{"compound": "3R-MoS2", "space_group": "R3m", "system": "interstitial B", "method": "r2SCAN+rVV10", "shortest B–S separation, defect charge -2 [Å]": 1.71}